{"compound": "In2SbP", "space_group": "I-42d", "method": "r2SCAN+rVV10", "cell volume per atom [A^3/atom]": 29.7}
{"compound": "Sr₃Mn₂TiO₉", "space_group": "P3̄m1", "method": "r2SCAN", "net magnetic moment μ [μ_B/atom]": 0.00}